monoclinic Hf2S3O(001) (space group P21, no. 4), 13.1 Å film by HSE06@PBE → ionization energy 5.95 eV
monoclinic Al2GeSiO7(010) (space group Cm, no. 8), 11.8 Å film by PBEsol → E_vac − E_CBM 4.21 eV